Computed values

CsNaZnS₂ in #15, (001) slab, thickness t = 8.2 Å / DFT-HSE06 / surface energy: 0.3 J/m2
PbCdOCl₂ in #14, (010) slab, thickness t = 12.0 Å / DFT-HSE06 / surface energy: 0.1 J/m2
Mg2C in Fm-3m, (110) surface, 3.8 Å film / SCAN (remark: doubtful: it includes the strain energy of another functional's geometry) / surface energy: 1.3 J/m2
FeIr2Pd in R3m, (11-20) surface, 5.4 Å film / MACE-MPA-0 (machine-learned potential) / surface energy: 2.4 J/m2
InGa₄As₄Sb in #44, (100) slab, thickness t = 6.2 Å / N12 (remark: doubtful: it includes the strain energy of another functional's geometry) / surface energy: 0.5 J/m2
BaCaZn in #129, (101) slab, thickness t = 11.1 Å / r2SCAN+SOC (remark: doubtful: it includes the strain energy of another functional's geometry) / surface energy: 0.6 J/m2
Sc₂AgGa₂ in #127, (100) slab, thickness t = 6.7 Å / DFT-HSE06 (remark: doubtful: it includes the strain energy of another functional's geometry) / surface energy: 1.6 J/m2
PdAgZn₂ in #225, (110) slab, thickness t = 4.3 Å / MACE-MPA-0 (machine-learned potential) / surface energy: 0.8 J/m2
VFePtPd in I-4m2, (100) surface, 3.8 Å film / SevenNet-l3i5 (machine-learned potential) / surface energy: 1.5 J/m2
MgTiTa in #129, (110) slab, thickness t = 4.6 Å / DFT-r2SCAN / surface energy: 1.8 J/m2
Ba2BiNbO6 in C2/m, (010) surface, 12.0 Å film / DFT (LDA) (remark: doubtful: it includes the strain energy of another functional's geometry) / surface energy: 1.0 J/m2
Sc₂InS in #166, (112̄0) slab, thickness t = 7.1 Å / HISS (remark: doubtful: it includes the strain energy of another functional's geometry) / surface energy: 1.2 J/m2
K₂MnCl₄Br₂ in #139, (101) slab, thickness t = 11.3 Å / DFT-PBEsol / surface energy: 0.1 J/m2
rock-salt SrS in #225, (001) slab, thickness t = 12.0 Å / AM05 (remark: doubtful: it includes the strain energy of another functional's geometry) / surface energy: 0.4 J/m2
Sc₂Ir₃Ga in #164, (101̄0) slab, thickness t = 11.5 Å / r2SCAN+SOC (remark: doubtful: it includes the strain energy of another functional's geometry) / surface energy: 2.3 J/m2
TiAu₂ in #139, (101) slab, thickness t = 12.7 Å / DFT-r2SCAN / surface energy: 1.9 J/m2
Pd2Ni3 in R-3m, (10-11) surface, 4.5 Å film / EAM (force field) / surface energy: 1.8 J/m2
ZrRuAl in #189, (101̄0) slab, thickness t = 8.4 Å / HSE12s (remark: doubtful: it includes the strain energy of another functional's geometry) / surface energy: 1.8 J/m2
Au₅Ag₄ in #139, (100) slab, thickness t = 8.6 Å / DFT-HSE06 (remark: doubtful: it includes the strain energy of another functional's geometry) / surface energy: 1.0 J/m2
MgZrPdAg in #216, (110) slab, thickness t = 4.6 Å / r2SCAN+SOC / surface energy: 1.3 J/m2
Hf2IrPd in Cmcm, (010) surface, 9.6 Å film / DFT-PBEsol / surface energy: 2.0 J/m2
wolframite-type ScTaO₄, (110) slab, thickness t = 7.3 Å / DFT-PBEsol / surface energy: 1.4 J/m2
Ce2Br5 in P21/m, (001) surface, 13.4 Å film / PBEsol+SOC / surface energy: 0.1 J/m2
Ag₂CdSiSeTe₃ in #8, (010) slab, thickness t = 8.8 Å / r2SCAN+D3(BJ) (remark: doubtful: it includes the strain energy of another functional's geometry) / surface energy: 0.5 J/m2
ZrCuAl in #189, (101̄0) slab, thickness t = 11.3 Å / r2SCAN+D3(BJ)-ATM / surface energy: 2.4 J/m2
TaNbN in #164, (101̄0) slab, thickness t = 10.7 Å / DFT-PBEsol / surface energy: 3.3 J/m2
MgCdS₂ in #33, (010) slab, thickness t = 12.2 Å / DFT-HSE06 / surface energy: 0.5 J/m2
MgLaSn in #129, (100) slab, thickness t = 9.2 Å / DFT-PBEsol / surface energy: 1.0 J/m2
Sc4Ru2ZnGa in R-3m, (11-20) surface, 4.6 Å film / DFT-HSE06 (remark: doubtful: it includes the strain energy of another functional's geometry) / surface energy: 1.5 J/m2
RaBe₂P₂ in #139, (100) slab, thickness t = 9.4 Å / r2SCAN+D3(BJ)-ATM / surface energy: 1.0 J/m2
ordered pyrite NaO₂, (001) slab, thickness t = 10.9 Å / r2SCAN+D4 (remark: doubtful: it includes the strain energy of another functional's geometry) / surface energy: -0.2 J/m2
Ti₃MoAl₂ in #164, (101̄0) slab, thickness t = 11.6 Å / r2SCAN+rVV10+SOC (remark: doubtful: it includes the strain energy of another functional's geometry) / surface energy: 2.6 J/m2